Calculated properties

Calculations on a Ca-on-Ge antisite defect in post-titanite CaGe2O5 (site 4h at 0.11 0.65 0.5) with DD-RSH-CAM (remark: further charges may be stable) yield a transition level ε(−1/0) measured from the VBM of 2.54 eV.